DFT results

CH3CH2CH2CH3/γ-TiAl(110) (Al-terminated) by rev-vdW-DF2 -> length of the C–C bond in the adsorbed state 1.53 Å
W(C2H5)F4 adsorbed on the W (110) facet by rev-vdW-DF2 (remark: some starts fell apart, so it may be short-lived) -> length of the C–C bond in the adsorbed state 1.53 Å, largest W-F bond length inside the adsorbate 2.15 Å
Ru(C2H5)(CO)2 adsorbed on the Ru (10-15) facet by rev-vdW-DF2 -> length of the C–C bond in the adsorbed state 1.52 Å, largest C-O bond length inside the adsorbate 1.23 Å
cyclo[CH2CH2CH2CH2CH2CH2]* on Ir(111) by rev-vdW-DF2 -> length of the C–C bond in the adsorbed state 1.52 Å
Mo(C2H5)F3 adsorbed on the Mo (110) facet by rev-vdW-DF2 -> length of the C–C bond in the adsorbed state 1.53 Å, largest Mo-F bond length inside the adsorbate 2.09 Å